Computed values

Q: What does r2SCAN meta-GGA give for neutral interstitial Te in monoclinic Ba2GeTe5 (Cm) (32-atom supercell)?
A: The density of states within about 0.4 eV of the Fermi level is 0.168 states/eV per atom.

Task: estimate the DFT (PBEsol) result for a neutral missing In atom (next to 4 Sb) in tetragonal In3NSb2 (I-4m2) (30-atom supercell).
Answer: density of states within about 0.4 eV of the Fermi level 0.311 states/eV per atom

Q: What does DFT (PBEsol) give for Mo substituting for Sc in B1 scandium monoselenide (1/16 substitution)?
A: The density of states within about 0.4 eV of the Fermi level is 0.613 states/eV per atom.

Q: What does vdW-DF2 give for a neutral Zn-on-Ga antisite in Sc4RhZnGa2 (R-3m) (32-atom cell)?
A: The density of states within about 0.4 eV of the Fermi level is 0.615 states/eV per atom.

Q: What does GAM give for Fe substituting for Al in cubic calcium aluminum oxide Ca3AlO (Pm-3m) (dopant: Fe, 25%)?
A: The density of states within about 0.4 eV of the Fermi level is 0.690 states/eV per atom, the spin polarisation near the Fermi level is -38.28 %, the net spin moment of the cell is 1.638 μB and the largest spin moment on one atom is 3.091 μB.

Task: estimate the DFT (PBEsol) result for tetragonal Sc2CoGa intermetallic (P4/mmm).
Answer: density of states within about 0.4 eV of the Fermi level 0.553 states/eV per atom, spin polarisation near the Fermi level 6.62 % and largest spin moment on one atom 0.724 μB

Task: estimate the r2SCAN+SOC result for Hf substituting for W (site 2 of 2) in monoclinic W2Mo7Pt3 intermetallic (Pm) (1/4 substitution).
Answer: density of states within about 0.4 eV of the Fermi level 0.816 states/eV per atom

Task: estimate the vdW-DF3-opt2 result for Bi substituting for In in tetragonal barium indium oxide Ba4In2O (I41/amd) (1/8 substitution).
Answer: density of states within about 0.4 eV of the Fermi level 0.472 states/eV per atom

Task: estimate the r2SCAN+D3(BJ)-ATM result for Hf substituting for Ca (11-fold site) in monoclinic calcium copper germanide Ca2CuGe2 (C2/m) (1/12 substitution).
Answer: density of states within about 0.4 eV of the Fermi level 0.257 states/eV per atom

Q: What does BLYP give for tetragonal Sc4ZrCu intermetallic (P4/mmm)?
A: The density of states within about 0.4 eV of the Fermi level is 1.400 states/eV per atom.

Q: What does r2SCAN meta-GGA give for Hf substituting for Zr (next to 4 Mg and 8 Zr) in tetragonal MgZr4Zn intermetallic (P4/mmm) (1/16 substitution) (remark: doubtful: it relaxed to a cell whose proportions differ from the given one's by over 8%)?
A: The density of states within about 0.4 eV of the Fermi level is 0.835 states/eV per atom.

Q: What does r2SCAN meta-GGA give for hexagonal Cr4InGeC2 (P-6m2)?
A: The density of states within about 0.4 eV of the Fermi level is 0.904 states/eV per atom.